Computed values

Compound & System & Functional & Remark & Result \\
\hline
amorphous indium gallium zinc oxide with an atomic ratio of In:Ga:Zn = 1:3:2 & Zn atom (bonded to 4 O and 1 H; to 4 O without the defect; 1.97 Å from the defect) at an O vacancy holding one H (charge +1; as H on metal; the missing O was bonded to 2 Ga and 1 Zn; nearest metals Ga at 1.8 Å, Zn at 2.0 Å, Ga at 2.8 Å, Zn at 3.3 Å and Ga at 3.5 Å) & r²SCAN & such values missed their lab check; a learned potential made the glass; includes a lasting rearrangement of the glass; the sign means little, as η is near 1 & nuclear quadrupole coupling constant C_Q of ⁶⁷Zn -26.2 MHz; quadrupolar asymmetry 0.91 \\
diffusion of the pair of substitutional Cl and a vacancy on Al sites along the Σ5 (310)[001] symmetric tilt grain boundary in CsCl-type RhAl & - & r²SCAN & not checked against measurements & migration barrier along [001] 1.74 eV; migration barrier along [1-30] 4.80 eV; minimum migration barrier over directions, relative to the bulk value -0.55 eV; migration barrier in the easiest direction minus the bulk's, plus the segregation energy -3.16 eV \\
diamond cubic Si & ($\mathrm{In_{Si}}$ + $\mathrm{Se_{Si}}$) complex, charge 0, spin 1/2, about C3v symmetry, nucleus: Si with 4 Si at 2.35 to 2.36 Å, 3.86 Å from the atom with the most spin, mean of 3 alike & HSE & probably depends on the cell's size; the isotropic part lacks core polarization & smallest-magnitude principal value of the ²⁹Si hyperfine tensor -12.7 MHz; median-magnitude eigenvalue of A(²⁹Si) -12.9 MHz; ²⁹Si A-tensor eigenvalue of greatest magnitude -14.9 MHz \\
InGaZnO$_4$ (amorphous, surface OH: 6.9 nm⁻²) & band of the bend of OH bonded to two Zn (mixed with the bend of OH bonded to Ga; the higher in wavenumber of 2 such; one mode per cell) at the reacting site before the step O-H* + O-SiH2(NHtBu)* → (O)2SiH2* + tBuNH2 (earlier: SiH2(NHtBu)2 binds at O-H and loses NHtBu as tBuNH2), A$_{cell}$ = 1.2 nm² & r2SCAN+rVV10 & one small patch, and a learned potential made the glass & band composition (share of the assigned motion) 66 % \\
one Pt adatom on the Rh(111) surface biaxially compressed by 1.5% & - & RPBE & not checked against measurements & hopping barrier along the easiest diffusion direction 0.175 eV \\
the reaction RuH2(PF3)4* → RuH(PF3)4* + H* on Al-terminated RuAl(100) precovered with 13.6 H per nm² & 1.61 nm² cell & optB88-vdW//rev-vdW-DF2 & the same calculation in rev-vdW-DF2 missed its lab check on clean surfaces' barriers; an adsorbed state may be short-lived; it may split as it lands; only an estimate, as no saddle converged & forward activation barrier from the adsorbed reactant 0.00 eV \\
e⁻ + GaCl$_2$(hmds) → GaCl$_2$⁻ + hmds (gas-phase DEA) & hmds: bis(trimethylsilyl)amido & r2SCAN-D4//ωB97X-D3(BJ) & not checked against measurements & thermochemical onset at 0 K 0.75 eV \\
one Ta adatom on the Ru(0001) surface biaxially compressed by 3% & - & r2SCAN+rVV10 & - & nearest-neighbor Ru distance at the lowest-energy site 2.38 Å; elevation above the unadsorbed surface's outermost atom at the energetically lowest site 1.86 Å; Bader charge in the ground-state adsorption site 0.89 e; magnitude of the Hirshfeld atomic spin population N↑ − N↓ of the adatom at the minimum-energy site 0.00 μB; energy cost of moving from the fcc to the hcp hollow -0.419 eV \\
gaseous Co(OAc)3⁺ & doublet, cation of: tris(acetato)cobalt & ωB97X-D3(BJ) & - & Co–O interatomic distance (central atom to ligand) 1.872 Å; smallest ∠(O–Co–O) 69 degrees; θ$_{max}$(O–Co–O) 167 degrees \\
a-InGaO (In:Ga = 1:1) & In atom (with a share of the trapped electrons; neighbours O at 2.09, 2.14 and 2.15 Å; nearest metal Ga at 2.60 Å; 1.66 Å from the defect) at an O vacancy with one H 2.1 Å away (charge -1; as H on metal; the missing O was bonded to 3 Ga; the metals nearest to the vacant site are Ga at 1.7 Å, In at 1.7 Å, Ga at 2.7 Å, Ga at 3.3 Å and Ga at 3.4 Å) & HSE06 ΔSCF on r2SCAN geometries & not checked against measurements; a learned potential made the glass; metals trap two of the electrons, and in HSE06 such forms are almost never as stable as charge +1; includes a lasting rearrangement of the glass; without the cell's charged background, about 0.2 eV higher per unit of positive charge & In 3d core-level binding energy shift relative to the In average in the defect-free film 0.21 eV \\
gas-phase proton-transfer reaction TaH$_2$I$_3$ + H$_2$ → TaH$_3$I$_2$ + HI & - & ωB97X-D3(BJ) & - & length of the reacting Ta–I bond in the first reactant 2.60 Å; Ta–I Mayer bond order in the first reactant (reacting bond) 1.28; Ta partial charge in the first reactant (Hirshfeld scheme) 0.38 e; length of the reacting H–H bond in the second reactant 0.76 Å; Mayer bond order of the reacting H–H bond in the second reactant 1.00 \\
H_i near the a-La$_2$O$_3$/a-SiO$_2$ interface & on the a-SiO$_2$ side, 2.4 Å from interface 1, bonds: 1 O at charge +1, 1 Si at charge -1 & r²SCAN & one site in one model; includes a wider rearrangement of the stack; not converged with the cell's size; the same calculation in HSE06 missed its lab check & effective correlation energy U for defect charge q = 0 -1.87 eV \\
silicon oxycarbide (amorphous, 9 at% C, 0 at% H, model formula Si$_{42}$C$_{10}$O$_{64}$) & reaction Si-C + HBr → Si-Br + H-C of one molecule with one Si-C bond, at one 1.88 Å bond picked for a low transition state, with the attacked Si bonded to 2 O and 2 C, and the leaving C to 4 Si at angles of 87°, 109° and 139° to the bond, in the product & r2SCAN+rVV10 & the glass is a bond-switching model & interatomic distance from the attacked Si center to the leaving-group C 2.85 Å; Si–Br distance (attacked atom to the molecule's Br) 2.35 Å; separation of the migrating hydrogen from the molecule-derived bromine 2.18 Å; d(C_leaving–H_transferred) 1.08 Å \\
excess Re atom in non-crystalline Hf$_{41}$Si$_{11}$N$_{48}$ & optimized from starting points in the largest free-volume pockets, avg. over sites & r²SCAN & this method missed its lab check; a learned potential made the glass; single hops understate the barrier to diffusion & minimum single-hop barrier 1.56 eV; solution energy at the transition state of the lowest-barrier hop (bulk Re reference) 2.72 eV \\
bare Mo(110) & band of the bend of CH bonded to two C and N (the higher in wavenumber of 2 such; 2 modes per cell) at the reacting site after the step SiH3(NiPr2) → SiH3* + NiPr2*, 1.1 nm² cell & r2SCAN+rVV10 & not checked against measurements; the product may have lower forms & IR intensity per cell with the field normal to the surface 8.6 km/mol \\
hydroxylated alpha-Al$_2$O$_3$ (0001) carrying 15.3 × 10¹⁴ bridging OH/cm² & band of the bend of OH bonded to two Al and Ru (mixed with the bend of OH bonded to two Al; the highest in wavenumber of 3 such; one mode per cell) at the reacting site after the step O-H* + Ru(EtCp)2 → O-Ru(EtCp)* + EtCpH, A$_{cell}$ = 1.4 nm² & r2SCAN+rVV10 & the product may have lower forms & band composition (share of the assigned motion) 58 % \\